Computed values

- B20 GeRu, under biaxial strain of +2.25% in the (111) plane, other dimensions fixed: r²SCAN average nearest-neighbor distance 2.465 Å, shortest center-to-vertex distance in the Ru coordination polyhedron 2.443 Å, maximum first-shell Ru–neighbour separation r_max 3.039 Å
- CdGeSe4Zn (space group I-4), uniaxial [100] strain of +2.4%, laterally clamped: r²SCAN average nearest-neighbor distance 2.445 Å, shortest center-to-vertex distance in the Se coordination polyhedron 2.389 Å, maximum first-shell Se–neighbour separation r_max 2.656 Å
- Cl5SbSr4 (space group Immm), same cell size and shape as Ba4SbCl5: r²SCAN average nearest-neighbor distance 3.132 Å, d_avg (Sr site to first-shell neighbours) 3.246 Å
- AsNiSb (space group P21/c), same cell size and shape as IrSbAs: r²SCAN average nearest-neighbor distance 2.489 Å, Ni-site bond length averaged over the 7 nearest neighbours 2.633 Å
- Ba3Lu4O9 (space group R32), +2% biaxial strain in the (0001) plane, other dimensions held: r²SCAN average nearest-neighbor distance 2.295 Å, shortest center-to-vertex distance in the Ba coordination polyhedron 2.755 Å, maximum first-shell Ba–neighbour separation r_max 2.878 Å
- NbAg4 (space group I4/m), on the lattice of NbPd4: r²SCAN average nearest-neighbor distance 2.753 Å, Ag-site bond length averaged over the 12 nearest neighbours 2.784 Å
- F6GaNaSr (space group P312): HSE (remark: doubtful: two programs disagree under PBEsol) average nearest-neighbor distance 2.003 Å
- NiPdSi2 (space group Pmn21), same cell size and shape as CoNiSi2: r²SCAN average nearest-neighbor distance 2.251 Å, Pd-site bond length averaged over the 10 nearest neighbours 2.474 Å
- TiIrCoIn (space group F-43m), on the lattice of ScIrCoIn: r²SCAN average nearest-neighbor distance 2.733 Å, Ti-site bond length averaged over the 8 nearest neighbours 2.733 Å
- HfMoTaW (space group Pmmm), same cell size and shape as TiTaWMo: r²SCAN average nearest-neighbor distance 2.759 Å, Hf-site bond length averaged over the 8 nearest neighbours 2.766 Å
- BaCdLa2O5 (space group Immm), on the lattice of BaMgLa2O5: r²SCAN average nearest-neighbor distance 2.294 Å, Cd-site bond length averaged over the 2 nearest neighbours 1.945 Å
- MgS6Sr5 (space group C2/m), uniaxial [010] strain of +2.4%, laterally clamped: HSE average nearest-neighbor distance 2.880 Å, shortest center-to-vertex distance in the Mg coordination polyhedron 2.765 Å, maximum first-shell Mg–neighbour separation r_max 2.864 Å
- Sc2CuSi2 (space group P4/mbm), on the lattice of Sc2AgSi2: r²SCAN average nearest-neighbor distance 2.583 Å, Cu-site bond length averaged over the 4 nearest neighbours 2.623 Å
- CsO8S2Y (space group P-3m1), same cell size and shape as CsScS2O8: r²SCAN average nearest-neighbor distance 1.668 Å, Y-site bond length averaged over the 6 nearest neighbours 2.201 Å
- PTeTi (space group Immm), same cell size and shape as TiPSe: r²SCAN average nearest-neighbor distance 2.501 Å, Te-site bond length averaged over the 4 nearest neighbours 2.720 Å
- wurtzite MgSe, uniaxial [11-20] strain of +1.5%, laterally clamped: r²SCAN average nearest-neighbor distance 2.581 Å, shortest center-to-vertex distance in the Se coordination polyhedron 2.581 Å, maximum first-shell Se–neighbour separation r_max 2.587 Å